Calculations on 2H-TaS2 [P63/mmc] (+3% biaxial strain in the (0001) plane, other dimensions held) with r²SCAN+D3(BJ) yield a mean density of states in a window of roughly ±0.2 eV centred on EF of 0.856 states/eV per atom, an E_strained − E_unstrained of 28.94 meV/atom and a ⟨σ∥⟩ (tension positive) of 7.609 GPa.